{"formula": "monoclinic copper platinum selenide CuPtSe₂", "sg": "#12", "xc": "r2SCAN+rVV10", "ΔHf [eV/atom]": -0.17}
{"formula": "rhombohedral magnesium iridium oxide Mg₃IrO₆", "sg": "#146", "xc": "DFT-r2SCAN", "calculated Eg [eV]": 0.70}
{"formula": "orthorhombic vanadium gold beryllium antimonide VAu₅BeSb₃", "sg": "#69", "xc": "r2SCAN+rVV10", "ΔHf [eV/atom]": -0.07}
{"formula": "monoclinic titanium vanadium nitride Ti₃VN₅", "sg": "#8", "case": "double counting: following, bands: r2scan, kelvin: 600", "xc": "r2SCAN+DMFT at 600 K, paramagnetic", "DMFT gap in the paramagnetic phase [eV]": 0.0, "correlation-induced mass enhancement calculated with DMFT": 1.29, "Sommerfeld parameter γ per f.u. in dynamical mean-field theory (DMFT) [mJ/(mol K²)]": 9.4, "largest long-time local moment (z component, paramagnetic DMFT) [μB]": 0.31, "largest equal-time local moment along one axis in DMFT [μB]": 1.69}
{"formula": "K2Mn7Fe4O20(OH)2", "sg": "C2/m", "xc": "r2SCAN+U", "ΔHf [eV/atom]": -1.78}
{"formula": "orthorhombic scandium orthoaluminate", "sg": "#63", "xc": "the RPA on formation and cohesion (on r2SCAN's orbitals)", "compound formation energy from RPA total energies [eV/atom]": -3.56, "cohesive energy in the random-phase approximation [eV/atom]": 6.46}
{"formula": "monoclinic Na₅Cd₂InZr₂O₁₀", "sg": "#5", "xc": "DFT-HSE06", "cell volume per atom [Å³ per atom]": 12.7}
{"formula": "Fe2CoNi3B3", "sg": "Fmmm", "case": "double counting: fixed, bands: r2scan, kelvin: 600", "xc": "r2SCAN+DMFT at 600 K with a fixed double counting", "smaller of the magnetic-ion shares of the valence and conduction band edge states in DMFT, taken as 0 when no gap exists or a wide band sets it [%]": 0.00}
{"formula": "Li12Zn7CrSi4O24", "sg": "Pm", "xc": "DFT-HSE06", "calculated minimum direct band gap [eV]": 1.31}
{"formula": "monoclinic KBC₂O₆", "sg": "#5", "xc": "DFT-r2SCAN", "crystal density [g/cm^3]": 2.33, "E_compound − E_competing phases [meV/atom]": 20, "crystal binding energy relative to isolated atoms [eV/atom]": 5.74}
{"formula": "tetragonal zirconium titanium chromium germanide ZrTiCr₂Ge₂", "sg": "#129", "xc": "DFT-r2SCAN", "max. atomic moment [μB]": 2.97, "magnetization [T]": 0.00, "abs((N_↑ − N_↓)/(N_↑ + N_↓)) at EF [%]": 0.00, "lowest energy among non-FM spin configurations, referenced to FM [meV per magnetic atom]": -378}
{"formula": "monoclinic bismuth iridium oxide Bi₂IrO₇", "sg": "#7", "xc": "r2SCAN+rVV10", "cell volume per atom [Å³ per atom]": 13.5}
{"formula": "tetragonal nickel palladium antimonide Ni₂Pd₇Sb", "sg": "#129", "xc": "DFT-r2SCAN", "cell volume per atom [Å³ per atom]": 14.6}
{"formula": "hexagonal zirconium tungsten boride ZrWB₄", "sg": "#191", "xc": "DFT-r2SCAN", "magnetic moment [μB/atom]": 0.00}
{"formula": "orthorhombic thorium manganese silicide ThMnSi₂", "sg": "#63", "xc": "DFT-r2SCAN", "crystal density [g/cm^3]": 7.72, "E_compound − E_competing phases [meV/atom]": 5, "crystal binding energy relative to isolated atoms [eV/atom]": 5.25, "total density of states (TDOS) at EF [per eV per atom]": 0.60}
{"formula": "tetragonal intermetallic Cr₃Mn₂", "sg": "#139", "case": "double counting: fixed, bands: r2scan, kelvin: 600", "xc": "r2SCAN+DMFT at 600 K with a fixed double counting", "smaller of the magnetic-ion shares of the valence and conduction band edge states in DMFT, taken as 0 when no gap exists or a wide band sets it [%]": 0.00}